Simulation summary

compound, symmetry, theory, remark, highest Γ-point phonon frequency [1/cm]
YSc2GaN4, I-4m2, PET-MAD-S 1.6 (machine-learned potential), without LO-TO splitting, 598
Sr2MgReSe6, Fm-3m, MACE-MPA-0 (machine-learned potential), without LO-TO splitting, 255